| compound | case | method | remark | energy change on moving Al from the slab center to the given site (negative if downhill) [eV per Al] |
|---|---|---|---|---|
| a free-standing (101) film of 6 cation layers cut from tetragonal (P42/nmc) ZrO2 | indexed on a 3.6 × 3.6 × 5.2 Å cell, with 2 H2O taken up on each face, doped with 1 Al for Zr and 1 interstitial H per 45 Å² cell, dopants in the second cation layer | r2SCAN+rVV10 | this method missed its lab check; the doped film is only metastable with the dopants in the middle | -0.610 |